First-principles data

PBEsol+SOC predicts that Mn₂ZnC (R3̄m) has a density of states within about 0.2 eV of the Fermi level of 0.598 states/eV per atom, a largest spin moment on one atom of 2.223 μB and a largest orbital moment on one atom, in size of 0.023 μB.
rev-vdW-DF2 predicts that ZrV₂SnSe₈ (P3̄m1) (spins alternating (0001) planes) has a lattice constant a of 3.640 Å, a lattice constant c of 23.81 Å, a density of 5.737 g/cm³ and a mean distance to the nearest neighbour of 2.614 Å.